Computed values

MgSbSe2I [C2/m, monoclinic], uniaxial strain ε = +0.8% along [100]
functional: DFT-PBEsol
ε(0): 27.7